Computed values

According to r2SCAN+rVV10, GaN(0001) with 75% of the surface Ga atoms terminated by NH2 and 25% by NH3, after adsorption of 5.7 HF/nm² (1.05 nm² slab cell) (remark: from a provisional projection; the polar slab has an unscreened field) has a mean ICOHP per F–Ga bond, added F with 1 Ga neighbours of -6.36 eV and a mean F-Ga bond order (ICOBI) for added F bonded to 1 Ga of 0.56. At the HSE06 on r2SCAN geometries level, Ni on In's site at the In core of the 90° Shockley partial in InP in F-43m (Burgers vector 1/6⟨112⟩, line along ⟨110⟩, glide plane (111), core structure: glide set, with the double-period reconstruction, one defect per 16.7 Å of line) (remark: the same calculation in r2SCAN missed its lab check in Si; includes the potential of a charged line, which depends on the cell) shows an Eb to the dislocation (Eb > 0 attractive), EF − E_VBM = 0.82 eV of 0.88 eV and an Eb to the dislocation (Eb > 0 attractive), EF − E_VBM = 1.35 eV of 0.18 eV. At the PBEsol level, polar orthorhombic (Pca21) Hf0.5Zr0.5O2 with uncompensated vacancies on 1.56% of the O sites ((111) film at -2% biaxial strain, one quasi-random Hf16Zr16O63 cell, uniform polarization reversal through the tetragonal structure) (remark: not checked against measurements) shows a ferroelectric switching barrier of 51.3 meV per formula unit, a relative energy of the reversed state (initial state = 0, dopants not redistributed) of 2.5 meV per formula unit and a spontaneous polarization Ps (half the switched charge along c) of 59.3 μC/cm². According to r2SCAN, O vacancy near the amorphous La2O3/amorphous SiO2 interface (distance to interface 2 = 1.5 Å, in a-SiO2, neighbors 1 × La, 2 × Si, EF − E_VBM(a-La2O3) = 0, μ from the O2 molecule) (remark: one site in one model; includes a wider rearrangement of the stack; not converged with the cell's size; not checked against measurements) has a ΔHf (q = +2) of 1.78 eV, a ΔHf (q = +1) of 3.36 eV and a ΔHf (q = 0) of 5.35 eV. At the r2SCAN on HSE06 geometries level, a mercury-for-germanium substitution (Hg_Ge) in rutile germanium oxide in P4_2/mnm (charge 0, spin 1, about D2h symmetry, nucleus: O with 3 Ge at 1.87 to 1.91 Å, 4.45 Å from the atom with the most spin, mean of 8 alike) (remark: in a test radical the isotropic part was over 25% off the all-electron value) shows a ¹⁷O isotropic hyperfine coupling constant of -1.60 MHz and an anisotropic part b of the ¹⁷O hyperfine interaction (A∥ = a_iso + 2b) of -1.48 MHz. According to r2SCAN+rVV10, the band of the bend of CH bonded to two C and Ru (the 6th highest in wavenumber of 8 such; one mode per cell) at the reacting site after the step Ru(chd)(CO)3 → Ru(chd)(CO)2* + CO (chd = 1,3-cyclohexadiene) on hydroxylated α-cristobalite SiO2(101) (single silanols, 4.9 OH/nm²) (1.6 nm² per periodic cell) (remark: the product may have lower forms) has a share of the assigned vibration in the band of 76 %. At the RPBE on rescaled r2SCAN geometries level, a free-standing 1.11 nm thick (110) film of TaC in Fm-3m (7 atomic layers, 300 K, current along [001]) (remark: not checked against measurements) shows a ballistic electrical conductance per unit transverse length of 10.2 G₀/nm, a Sharvin conductance per unit area of 0.713 ×10¹⁵ S/m², a ballistic conductance per unit area normalised by its bulk value of 0.767 and a conductivity ratio σ/σ_bulk assuming equal, constant relaxation times of 0.465. According to rev-vdW-DF2//r2SCAN+rVV10, the reaction Mg(CF3COO)* + F* + CF3COOH(g) → Mg(CF3COO)2* + HF(g) at a top Mg atom (originally bonded to 5 F) on MgF2(110) (1.58 nm² cell) (remark: not checked against measurements; a state may be metastable) has a reaction energy ΔE for taking up the ligand of 0.25 eV. According to r2SCAN ΔSCF on r2SCAN+rVV10 geometries, a surface Cu atom (bonded to 9 Cu, and to S of the adsorbate; 0.1 Å above the adsorbate-free surface's top heavy atom) beside intact adsorbed HexSH on adsorbate-free Cu(111) (adsorbed at a surface density of 0.67 × 10¹⁴ per cm²) (remark: its lab check passed, but had no case like this) has a Cu 2p3/2 core-level binding energy relative to EF (calibrated against one experimental peak) of 932.83 eV, a ΔEB(Cu 2p3/2) relative to the substrate line of 0.02 eV, an initial-state contribution to the Cu 2p3/2 core-level shift relative to the substrate peak of 0.08 eV and a relaxation contribution to the Cu 2p3/2 chemical shift with respect to the substrate peak of -0.06 eV. At the PBEsol on r2SCAN+rVV10 geometries level, a vacuum-separated Hf0.5Zr0.5O2 (111) slab containing 6 cation planes and constructed from the non-centrosymmetric orthorhombic structure (space group Pca2_1) (polar axis c, Hf and Zr in alternate planes, with 1 × (OH⁻ added on the positive face and H⁺ added on the negative face), doped with 1 Si for Hf per 45 Å² cell, dopants in the outermost cation layer at the polarization's positive face) (remark: not checked against measurements) shows a solution energy with α-cristobalite consumed and monoclinic HfO2 released of 0.677 eV per Si. At the r2SCAN+rVV10 level, the band of the Ga-O stretch of OH bonded to Ga (mixed with the bend of OH bonded to two Zn; the lower in wavenumber of 2 such; 2 modes per cell) at the reacting site before the step O-H* + HfCl4 → O-HfCl3* + HCl on a-InGaZnO4 with 6.9 surface OH sites per nm² (1.2 nm² per periodic cell) (remark: one small patch, and a learned potential made the glass) shows a mean length of the bonds involved in the stretch of 1.824 angstrom, an interatomic force constant along the bond axis, from the Cartesian Hessian of 16.5 eV/Å² and a share of the assigned vibration in the band of 49 %. At the HSE06 level, interstitial O near the interface of SiO2 on the polar faces of Al0.25Ga0.75N (5.1 Å into the Al0.25Ga0.75N from interface 2, the N face, (000-1), of Al0.25Ga0.75N against SiO2, bonded to 2 Al + 2 Ga at charge +2, bonded to 3 Al at charge -2) (remark: one site in one model) shows a net spin moment, q = -2 of 0.00 Bohr magnetons, a shortest bond length of the O atom, to Al, charge state -2 of 1.765 angstrom and an IAO partial charge on O (charge state -2) of -0.98 e. According to r2SCAN+rVV10, wurtzite-type GaN with magnesium substituted on 16.7% and hafnium on 16.7% of the cation sites ((0001)-oriented film at 0% biaxial strain, single Ga32Mg8Hf8N48 special quasirandom structure) (remark: this method missed its lab check) has an ε∞ perpendicular to c of 5.57 and an electronic contribution-only relative permittivity ε∞,33, 3 ∥ c of 5.76. According to HSE06, a missing oxygen atom next to a zirconium-for-gallium substitution (v_O–Zr_Ga) in monoclinic gallia (on the 6-fold O-coordinated Ga site (mean Ga–O 2.00 Å) and the 4-fold Ga-coordinated O site (mean O–Ga 2.01 Å), magnetic moment 1 μB in the +2 charge state and 0 μB in the +1 state, metastable configuration for charges +2 and +1) (remark: one charge is never the lowest (negative U); the pair isn't bound at some charges; such values missed their lab check) has an emission FWHM at 0 K for electron capture in charge state +2 of 0.48 eV. According to BEEF-vdW on rev-vdW-DF2 geometries, an ordered monolayer of the thiol C18H38S (R-SH → RS* + H*, R = octadecyl, H* on a surface anion) on uncoated hexagonal La2O3 (0001) (remark: this kind of calculation missed its lab check; at one density or more, includes a rearrangement of the surface) has a molecular areal density of lowest energy per molecule (candidates 2.99, 3.74 and 4.99) of 3.74 molecules/nm². At the PBEsol on rescaled r2SCAN geometries level, a free-standing 0.64 nm diameter [110] nanowire of ScAl in Pm-3m (8 atoms per repeat, as Al4Sc4) (remark: this method missed its lab check on elements' work functions) shows a Φ of 3.26 eV.